First-principles data

ωB97M-V/SMD//B3LYP-D4 run on intermediate in the aqueous cleavage of the Si-O bond of Si(OH)2-O in the ring Si(OH)2O(SiH2O)4 (a cluster model of SiO2) by OH⁻ with N(CH3)4⁺, 3 further explicit waters, etchant at 1 mol/L, its parts already together, associative path; at this point: adduct finished: Wiberg bond order (WBO) of the silicon–oxygen bond to the leaving group = 0.52, charge of the central Si in Knizia's intrinsic atomic orbital scheme = 1.84 e, leaving O atom charge (IAO) = -1.01 e
ωB97M-V/SMD//B3LYP-D4 run on fourth transition state in the aqueous cleavage of the Si-O bond of SiF3-OSi(OH)F2 (a cluster model of SiO2) by water (helped by H3PO4), 3 further explicit waters, etchant at 1 mol/L, associative path; at this point: Si-O breaks finished: Wiberg bond order (WBO) of the silicon–oxygen bond to the leaving group = 0.24, charge of the central Si in Knizia's intrinsic atomic orbital scheme = 2.07 e, leaving O atom charge (IAO) = -0.88 e
ωB97M-V/SMD//B3LYP-D4 run on second transition-state structure for breaking the Si-O bond between Si(OSiH₃)(OH)₂ and OH in a SiO₂ cluster model through acid hydrolysis by H₃O⁺ in aqueous solution, 3 further explicit waters, etchant at 1 mol/L, associative path; at this point: Si-O breaks and H transfer finished: Wiberg bond order (WBO) of the silicon–oxygen bond to the leaving group = 0.31, charge of the central Si in Knizia's intrinsic atomic orbital scheme = 1.91 e, leaving O atom charge (IAO) = -0.70 e
ωB97M-V/SMD//B3LYP-D4 run on fourth intermediate in the aqueous cleavage of the Si-O bond of Si(NH2)3-OSiH3 (a cluster model of silicon oxynitride) by H2PO4⁻, 3 further explicit waters, etchant at 1 mol/L, associative path; at this point: adduct finished: Wiberg bond order (WBO) of the silicon–oxygen bond to the leaving group = 0.57, charge of the central Si in Knizia's intrinsic atomic orbital scheme = 1.76 e, leaving O atom charge (IAO) = -1.05 e
ωB97M-V/SMD//B3LYP-D4 run on third saddle point along the aqueous acidic hydrolysis path of the Si-O bond of Si(OSiH₃)F₂-OSiH₃ (cluster model for SiO₂) with H₃O⁺, 4 further explicit waters, etchant at 1 mol/L, associative path; at this point: Si-O breaks finished: Wiberg bond order (WBO) of the silicon–oxygen bond to the leaving group = 0.21, charge of the central Si in Knizia's intrinsic atomic orbital scheme = 2.01 e, leaving O atom charge (IAO) = -0.86 e
ωB97M-V/SMD//B3LYP-D4 run on intermediate in the aqueous cleavage of the Si-O bond of Si(OH)3-OAs(OH)2 (a cluster model of arsenic-doped oxide) by H3PO4 with H3O⁺, 3 further explicit waters, etchant at 1 mol/L, its parts already together, associative path; at this point: adduct finished: Wiberg bond order (WBO) of the silicon–oxygen bond to the leaving group = 0.71, charge of the central Si in Knizia's intrinsic atomic orbital scheme = 1.88 e, leaving O atom charge (IAO) = -0.96 e